DFT results

crystal & symmetry & theory & G_VRH [GPa] & modulus of elasticity (Hill average) [GPa] & elastic tensor component C11 [GPa] & elastic tensor component C12 [GPa] & elastic tensor component C13 [GPa] & elastic tensor component C33 [GPa] \\
\hline
Ba10As5ClBr4 & R-3m & PET-OMat-S (machine-learned potential) & 13.57 & 33.98 & 46.18 & 14.24 & 14.05 & 31.82 \\
trigonal Sc₂InN₃ & P3̄m1 & PET-OMat-S (machine-learned potential) & 109.7 & 273.4 & 357.8 & 101.8 & 88.37 & 343.8 \\
trigonal ordered ZnS₀.₆₂₅Se₀.₃₇₅ & P3m1 & MACE-MPA-0 (machine-learned potential) & 29.12 & 75.78 & 104.8 & 48.77 & 35.63 & 122.6 \\
tetragonal La₄FeRu₃Si₄ & I4̄2m & SevenNet-l3i5 (machine-learned potential) & 29.63 & 77.28 & 169.7 & 49.44 & 41.07 & 62.67 \\